Within PBE, a (11$\bar{2}$0)-oriented surface of PtTe$_{2}$ (P$\bar{3}$m1) (8.1 Å thick layer) is found to have an E$_{surf}$ of 0.72 J m-2.
A (110)-oriented surface of TiAuAg$_{2}$ (P4/mmm) (7.1 Å thick layer) was studied in PBEsol, where its E$_{surf}$ equals 1.22 J m-2.